First-principles data

- Si₅₂N₅₆H₁₆ model of Si-rich a-SiN:H with 13% hydrogen content, reaction Si-Si + H2O → Si-OH + H-Si of one molecule with one Si-Si bond, at one 2.58 Å bond picked as typical, with the attacked Si bonded to 3 N and 1 Si, and the leaving Si to 3 N and 1 Si at angles of 100°, 117° and 123° to the bond, with the molecule beside it, before it reacts: r2SCAN+rVV10 (remark: the glass is a bond-switching model) attacked-Si Bader charge 2.24 e, AIM charge on the departing silicon atom 2.31 e, Bader charge q of the O from the incoming molecule -1.36 e, QTAIM charge of the transferred H atom 0.64 e
- amorphous Si₄₄N₆₂H₂₆ (a model of SiN:H at 20 at.% H concentration), reaction Si-N + HF → Si-F + H-N of one molecule with one Si-N bond, at the saddle point of the reaction at a single typical 1.8 Å bond, target Si 4-fold coordinated by N, leaving N 3-fold by Si at 113° and 140° to the bond: r2SCAN+rVV10 (remark: the glass is a bond-switching model; the attacked bond doesn't fully break; a higher saddle may lie on the way) attacked-Si Bader charge 3.07 e, AIM charge on the departing nitrogen atom -2.12 e, Bader charge q of the F from the incoming molecule -0.82 e, QTAIM charge of the transferred H atom 0.55 e
- organosilicate glass (SiCOH) with CH3/Si = 1 (Si₂₂C₂₂O₃₃H₆₆ model), reaction Si-CH3 + H2O → Si-OH + CH4 of one molecule with one Si-CH3 bond, at one 1.85 Å bond picked for a low transition state, with the attacked Si bonded to 2 O and 2 C, and the leaving C to 3 H and 1 Si at angles of 111°, 111° and 113° to the bond, before the molecule comes: r2SCAN+rVV10 (remark: the glass is a bond-switching model) attacked-Si Bader charge 3.04 e, AIM charge on the departing carbon atom -0.73 e
- organosilicate glass (SiCOH) with two methyl groups to three Si (modelled as Si27C18O45H54), reaction Si-CH3 + H2S → Si-SH + CH4 of one molecule with one Si-CH3 bond, at one 1.83 Å bond picked for a low transition state, with the attacked Si bonded to 3 O and 1 C, and the leaving C to 3 H and 1 Si at angles of 111°, 111° and 111° to the bond, at the transition state: r2SCAN+rVV10 (remark: the glass is a bond-switching model) attacked-Si Bader charge 3.14 e, AIM charge on the departing carbon atom -0.61 e, Bader charge q of the S from the incoming molecule -0.51 e, QTAIM charge of the transferred H atom 0.15 e
- non-crystalline SiOCN with 11 atom % H (represented by Si₄₀O₄₀N₁₈C₁₀H₁₄), reaction Si-O + H2 → Si-H + H-O of one molecule with one Si-O bond, at one 1.63 Å bond picked as typical, with the attacked Si bonded to 2 O, 1 N and 1 C, and the leaving O to 2 Si at an angle of 126° to the bond, at the transition state: r2SCAN+rVV10 (remark: the glass is a bond-switching model; the attacked bond doesn't fully break) attacked-Si Bader charge 3.00 e, AIM charge on the departing oxygen atom -1.54 e, Bader charge of the molecule-derived attacking H -0.57 e, QTAIM charge of the transferred H atom 0.51 e
- bridged organosilica glass (SiCOH) with 25% CH₂ and 75% O bridges (simulated as Si₃₂C₁₆O₄₈H₃₂), reaction Si-C + HCl → Si-Cl + H-C of one molecule with one Si-C bond, saddle-point configuration for a single 1.87 Å bond chosen for a low saddle-point energy, nearest neighbours 2 O and 2 C for the attacked Si, 2 H and 2 Si for the leaving C, angles to the bond at the latter 109°, 110° and 111°: r2SCAN+rVV10 (remark: the glass is a bond-switching model) attacked-Si Bader charge 2.97 e, AIM charge on the departing carbon atom -0.94 e, Bader charge q of the Cl from the incoming molecule -0.76 e, QTAIM charge of the transferred H atom 0.02 e
- hydrogenated a-SiCN containing 39 atom % H (Si₃₆N₂₂C₂₈H₅₄ supercell), reaction Si-C + CH3OH → Si-OCH3 + H-C of one molecule with one Si-C bond, transition state for one representative 1.87 Å Si–C bond, attacked Si coordinated by 1 N and 3 C, leaving C by 2 H and 2 Si at 105°, 113° and 117° to that bond: r2SCAN+rVV10 (remark: the glass is a bond-switching model) attacked-Si Bader charge 2.82 e, AIM charge on the departing carbon atom -1.36 e, Bader charge q of the O from the incoming molecule -1.30 e, QTAIM charge of the transferred H atom 0.51 e
- Si₃₆F₈O₆₈ model of FSG (SiOF) containing 7 atom % F, reaction Si-O + H2O → Si-OH + H-O of one molecule with one Si-O bond, at one 1.63 Å bond picked for a low transition state and for a low product, with the attacked Si bonded to 4 O, and the leaving O to 2 Si at an angle of 123° to the bond, at the transition state: r2SCAN+rVV10 (remark: the glass is a bond-switching model) attacked-Si Bader charge 3.26 e, AIM charge on the departing oxygen atom -1.56 e, Bader charge q of the O from the incoming molecule -1.40 e, QTAIM charge of the transferred H atom 0.67 e
- a-SiO₂ after densification, reaction Si-O + H2O → Si-OH + H-O of one molecule with one Si-O bond, TS, one representative site with initial d(Si–O) = 1.62 Å and ∠Si–O–Si = 137°, attacked Si neighbors 4 O, leaving O neighbors 2 Si: r2SCAN+rVV10 (remark: the glass is a bond-switching model; the attacked bond doesn't fully break) attacked-Si Bader charge 3.26 e, AIM charge on the departing oxygen atom -1.51 e, Bader charge q of the O from the incoming molecule -1.42 e, QTAIM charge of the transferred H atom 0.69 e
- hydrogenated amorphous silicon carbide (SiC:H) with 42% H (modelled as Si40C44H60), reaction Si-H + NH3 → Si-NH2 + H2 of one molecule with one Si-H bond, at one 1.5 Å bond picked for a low transition state, with the attacked Si bonded to 1 H and 3 C, and the leaving H to 1 Si, before the molecule comes: r2SCAN+rVV10 (remark: the glass is a bond-switching model) attacked-Si Bader charge 2.70 e, AIM charge on the departing hydrogen atom -0.67 e
- carbon-doped oxide (SiCOH) with one CH3 for every three Si (amorphous Si₃₀C₁₀O₅₅H₃₀ model), reaction Si-CH3 + H2O → Si-OH + CH4 of one molecule with one Si-CH3 bond, at one 1.83 Å bond picked as typical, with the attacked Si bonded to O at 1.61, O at 1.62, O at 1.64 and C at 1.83 Å, and the leaving C to 3 H and 1 Si at angles of 110°, 111° and 112° to the bond, with the molecule beside it, before it reacts: r2SCAN+rVV10 (remark: the glass is a bond-switching model) attacked-Si Bader charge 3.16 e, AIM charge on the departing carbon atom -0.81 e, Bader charge q of the O from the incoming molecule -1.25 e, QTAIM charge of the transferred H atom 0.60 e
- non-crystalline SiO₂ with 1 mol of OH per 6 mol of Si (simulation cell Si₃₆O₇₅H₆), reaction Si-OH + HCl → Si-Cl + H2O of one molecule with one Si-OH bond, at one 1.62 Å bond picked as typical, with the attacked Si bonded to 4 O, and the leaving O to 1 H and 1 Si at an angle of 122° to the bond, in the product: r2SCAN+rVV10 (remark: the glass is a bond-switching model) attacked-Si Bader charge 3.20 e, Bader charge q of the Cl from the incoming molecule -0.76 e
- amorphous Si-O-C network in which 9% of the atoms are C and none are H (model stoichiometry Si₄₂C₁₀O₆₄), reaction Si-C + HF → Si-F + H-C of one molecule with one Si-C bond, at one 1.98 Å bond picked for a low product, with the attacked Si bonded to 3 O and 1 C, and the leaving C to 4 Si at angles of 108°, 108° and 120° to the bond, at the transition state: r2SCAN+rVV10 (remark: the glass is a bond-switching model) attacked-Si Bader charge 3.05 e, AIM charge on the departing carbon atom -2.64 e, Bader charge q of the F from the incoming molecule -0.78 e, QTAIM charge of the transferred H atom 0.63 e
- amorphous SiOₓ with x = 1.75 (modelled as Si40O70), reaction Si-Si + HF → Si-F + H-Si of one molecule with one Si-Si bond, at one 2.35 Å bond picked for a low product, with the attacked Si bonded to 3 O and 1 Si, and the leaving Si to 3 O and 1 Si at angles of 106°, 111° and 113° to the bond, at the transition state: r2SCAN+rVV10 (remark: the glass is a bond-switching model; other bonds change too) attacked-Si Bader charge 3.10 e, AIM charge on the departing silicon atom 2.87 e, Bader charge q of the F from the incoming molecule -0.73 e, QTAIM charge of the transferred H atom -0.41 e
- amorphous Na2Si2O5, reaction Si-O + H2O → Si-OH + H-O of one molecule with one Si-O bond, at one 1.56 Å bond picked as typical, with the attacked Si bonded to 4 O, and the leaving O to 1 Si and 3 Na at angles of 112°, 113° and 144° to the bond, with the molecule beside it, before it reacts: r2SCAN+rVV10 (remark: a learned potential made the glass; other bonds change too) attacked-Si Bader charge 3.21 e, AIM charge on the departing oxygen atom -1.60 e, Bader charge q of the O from the incoming molecule -1.37 e, QTAIM charge of the transferred H atom 0.64 e
- amorphous Hf2Si2O5N2, reaction Si-N + NH3 → Si-NH2 + H-N of one molecule with one Si-N bond, at one 1.72 Å bond picked as typical, with the attacked Si bonded to 2 O and 2 N, and the leaving N to 3 Si at angles of 109° and 128° to the bond, with the molecule beside it, before it reacts: r2SCAN+rVV10 (remark: a learned potential made the glass) attacked-Si Bader charge 3.15 e, AIM charge on the departing nitrogen atom -2.30 e, Bader charge q of the N from the incoming molecule -1.44 e, QTAIM charge of the transferred H atom 0.48 e